{"compound": "P-3m1 hexagonal La2O3 (0001) film, free-standing, 6 cation layers", "system": "indexed on a 3.9 × 3.9 × 6.1 Å cell, 2×2 cell, bare, doped with 1 Sc for La per 53 Å² cell, dopants in the outermost cation layer", "method": "one-shot HSE06 on r2SCAN+rVV10 orbitals and geometries", "remark": "the same calculation in r2SCAN+rVV10 missed its lab check; includes a lasting rearrangement of the host", "ΔE_seg from the slab center, negative if favorable [eV per Sc]": -0.288}
{"compound": "isolated slab with 6 metal-atom layers built from bulk P21/c HfO2 in the (001) orientation", "system": "2×1 cell, bare, doped with 2 Sc for Hf and 1 O vacancy per 53 Å² cell, dopants in the outermost cation layer", "method": "PBEsol on r2SCAN+rVV10 geometries", "remark": "the same calculation in r2SCAN+rVV10 missed its lab check", "ΔE_seg from the slab center, negative if favorable [eV per Sc]": -0.905}